Calculated properties

| Crystal | Space group | Method | Heat of formation [eV per atom] |
|---|---|---|---|
| ordered Al2Ge4.5Si0.5O13 | P1 | r2SCAN+rVV10 | -2.3 |
| NaCaCuSi | Pmn21 | DFT-r2SCAN | -0.1 |
| Ba4Sr12LaAsS16 | P-1 | r2SCAN+rVV10 | -2.4 |
| SnTcSb10As12Te36 | Pm | r2SCAN+rVV10 | 0.0 |